Calculated properties

At the DFT (r2SCAN) level, BiUTaO6 (space group P-1) (remark: the magnetic order is undecided) shows a net spin moment of 0.22 μ_B/atom. At the DFT (r2SCAN) level, NaCrF3 perovskite (space group #2) shows a net spin moment of 0.00 μ_B/atom. At the DFT (r2SCAN) level, cubic Cs2InSbI6 (space group #225) shows a net spin moment of 0.00 μ_B/atom. At the DFT (r2SCAN) level, monoclinic Ra2AcBiO6 (space group #12) shows a net spin moment of 0.00 μ_B/atom. According to rev-vdW-DF2, SnP2Se6 (space group R3) has a net spin moment of 0.00 μ_B/atom. At the DFT-PBE level, GaAl(BO3)2 (space group R-3) shows a net spin moment of 0.00 μ_B/atom. At the DFT-PBE level, Sn (space group C2/m) shows a net spin moment of 0.00 μ_B/atom. According to DFT-PBE, hexagonal barium fluorozirconate (space group #194) has a net spin moment of 0.00 μ_B/atom.